Calculated properties

PtPdSe2S2 (No. 2), neutral Pd on the Pt site (site 2 of 2), 24-atom cell
functional: PBE0@PBE
calculated widest gap in the density of states around EF: 1.591 eV
calculated highest occupied to lowest unoccupied eigenvalue gap: 1.591 eV

Na2H6SeSO10 (No. 1), substitutional Pb on the Na site (site 1 of 2), 1 in 4
functional: r²SCAN+rVV10
calculated widest gap in the density of states around EF: 2.192 eV
calculated highest occupied to lowest unoccupied eigenvalue gap: 1.540 eV

aluminum monophosphide (No. 44), neutral vacant Al site, under -1% of biaxial strain in the (110) plane, 32-atom cell
functional: PBEsol+D3(BJ)
remark: doubtful: the moment doesn't fit the electron count, so bands are partly filled on this k-mesh
calculated widest gap in the density of states around EF: 0.950 eV
calculated highest occupied to lowest unoccupied eigenvalue gap: 0.000 eV
measured: undoped AlP (F-43m): band gap 2.52 eV

Sc2BiO4Cl (P4/mmm), P substituting for O, 25% P
functional: hybrid DFT (HSE06)
remark: doubtful: the moment doesn't fit the electron count, so bands are partly filled on this k-mesh
calculated widest gap in the density of states around EF: 1.384 eV
calculated highest occupied to lowest unoccupied eigenvalue gap: 0.000 eV
cell spin magnetic moment: 0.556 Bohr magnetons
largest on-site spin moment: 0.181 Bohr magnetons

Hf3ZrO8 (P-42m)
functional: DFT-PBEsol
calculated widest gap in the density of states around EF: 4.448 eV
calculated highest occupied to lowest unoccupied eigenvalue gap: 4.448 eV

MgCdS2 (No. 122), neutral H at an interstitial site, 32-atom cell
functional: DFT-PBEsol
calculated widest gap in the density of states around EF: 1.871 eV
calculated highest occupied to lowest unoccupied eigenvalue gap: 0.000 eV

Na2FeO4 (Cmcm), Mg substituting for Na (6-fold site), 8.33% Mg
functional: DFT-PBE
calculated widest gap in the density of states around EF: 0.496 eV
calculated highest occupied to lowest unoccupied eigenvalue gap: 0.000 eV

6H-SiC (P63mc), P substituting for Si (site 1 of 3), 1 in 24
functional: HSE06+D3(BJ)
calculated widest gap in the density of states around EF: 2.491 eV
calculated highest occupied to lowest unoccupied eigenvalue gap: 0.000 eV
measured: undoped SiC (6H, P63mc): band gap 3.0 eV (300 K)